Computed values

compound; space group; case; functional; remark; result; expt.
Hf6SnBi2; P-62m; -; PET-OMat-S (machine-learned potential); -; bulk elastic modulus 106 GPa; -
Mg2Sc2Nb; I4/mmm; -; PET-MAD-S 1.6 (machine-learned potential); -; "Voigt–Reuss–Hill shear modulus 25.39 GPa; Young's modulus E in the Hill approximation 65.84 GPa; C11 117.1 GPa; C12 10.37 GPa; C13 38.58 GPa; C33 77.52 GPa"; -
Nb3CrAl2B2; P3m1; -; DFT-PBEsol; -; computed energy band gap 0.00 eV; -
Nb2V3Mo; R-3m; -3% biaxial strain in the (0001) plane; mBEEF; -; "elastic strain energy 26.46 meV/atom; ⟨σ∥⟩ (tension positive) -9.411 GPa"; -
TaPt2; Fd-3m; -; DFT-HSE06; -; computed energy band gap 0.00 eV; -
In2GaSb3; C2/c; -; BEEF-vdW; -; electronic DOS in a window of about ±0.4 eV centered on the Fermi energy 0.588 states/eV per atom; -
Ge2Bi2Se5; -; ultrathin sheet; DFT-PBEsol; -; electron effective mass 0.11 m₀; -
BaHgZn2; R3m; -; DFT-HSE06; -; "electronic DOS in a window of about ±0.2 eV centered on the Fermi energy 0.608 states/eV per atom; mean Fermi speed 5.022 10⁵ m/s"; -
Cs2AuIrCl6; Fm-3m; -; AM05; -; electronic DOS in a window of about ±0.2 eV centered on the Fermi energy 0.967 states/eV per atom; -
Ag2MnSnS4; I-4; -; DFT-PBEsol; -; computed energy band gap 0.38 eV; Ag2MnSnS4 (monoclinic): band gap 2.0 eV
Al2STe2; Imm2; -; BLYP; doubtful; harmonic mean of the directional hole effective masses 0.831 m₀; -
GaAlAs2; P-4m2; +1.8% shear strain between [100] and [001]; DFT (LDA); -; electron effective mass 0.07 m₀; -
Ca2TiBiO6; R3; keeping the Ca2SnBiO6 lattice; DFT-r2SCAN; -; electronic DOS in a window of about ±0.2 eV centered on the Fermi energy 0.372 states/eV per atom; -
LiBa2CuAs2; P-6m2; -; DFT-PBEsol; -; "lattice parameter a 4.420 Å; unit-cell edge length c 8.904 Å; density 5.456 g cm⁻³; average nearest-neighbour interatomic distance 2.827 Å"; -
YMnFeGe2; I-4m2; (001) plane strained biaxially by +1.5%, remaining dimensions unchanged; HISS; -; magnetic moment per atom 1.23 Bohr magnetons per atom; -
TiZr2S5Se; Cm; -0.75% biaxial strain in the (001) plane; r2SCAN+D3(BJ); -; "optical transition energy (median) 3.198 eV; elastic strain energy 0.798 meV/atom; ⟨σ∥⟩ (tension positive) -0.671 GPa"; -
Cs4Ag2AsBi; Amm2; -; DFT-r2SCAN; -; harmonic mean of the directional hole effective masses 1.380 m₀; -
Ga2In3N5; I4/mmm; -; SevenNet-0 (machine-learned potential); -; atomic volume 12.0 Å3/atom; -
Li2Ba2SbBi; P-6m2; -; PET-MAD-S 1.6 (machine-learned potential); -; enthalpy of formation -1.09 eV per atom; -
alpha-silver gallium oxide; R-3m; (0001) plane strained biaxially by +2.25%, remaining dimensions unchanged; DFT-r2SCAN; -; "harmonic mean of the directional hole effective masses 0.948 m₀; elastic strain energy 12.36 meV/atom; ⟨σ∥⟩ (tension positive) 7.199 GPa"; -
BiSF; P3m1; -; mBJ; -; "optical absorption threshold at 10 per micron 3.296 eV; reflectance at 589 nm 22.27 %; refractive index at a wavelength of 589 nm 2.787; 589 nm extinction coefficient 0.003; refractive index at a wavelength of 193 nm 2.089; 193 nm extinction coefficient 2.442"; -
In3Ga3PSb5; Pmm2; -; PET-OMAD-S (machine-learned potential); without LO-TO splitting; highest-frequency Γ mode without LO–TO splitting 209 cm⁻¹; -
K2BaMnV2O8; P-3m1; -; PBEsol+SOC; -; "max. atomic spin moment ms 4.391 Bohr magnetons; maximum absolute m_orb over all atomic sites 0.001 Bohr magnetons"; -
Mg2Hg3S5; I-4m2; -; r2SCAN+rVV10; -; computed energy band gap 1.04 eV; -
TaVIr10; Imm2; -; DFT-r2SCAN; -; electronic DOS in a window of about ±0.4 eV centered on the Fermi energy 0.845 states/eV per atom; -
MgAl2GeO6; P-3m1; -2.4% biaxial strain in the (0001) plane, other dimensions held; HSE06+D3; -; "computed minimum direct band gap 2.338 eV; elastic strain energy 19.03 meV/atom; ⟨σ∥⟩ (tension positive) -12.25 GPa"; -
Co6NiTi2Si2; P3m1; -; DFT-PBEsol; -; computed energy band gap 0.00 eV; -
MnPt4Cu3; Pmmm; -; DFT (LDA); -; magnetic moment per atom 0.49 Bohr magnetons per atom; -
La4Os4AlGa; C2; -; DFT-PBEsol; -; electronic DOS in a window of about ±0.2 eV centered on the Fermi energy 0.796 states/eV per atom; -
Sb2Al2NAs3; P-4m2; -; DFT-PBEsol; -; atomic volume 23.5 Å3/atom; -
VO2; Pa-3; -; DFT (LDA); doubtful: it includes the strain energy of another functional's geometry; enthalpy of formation -2.72 eV per atom; V2O4 (P21/c): formation enthalpy -342 kcal/mol (298 K)
Pb3CdS4; Pmm2; -; MS0; -; computed minimum direct band gap 0.627 eV; -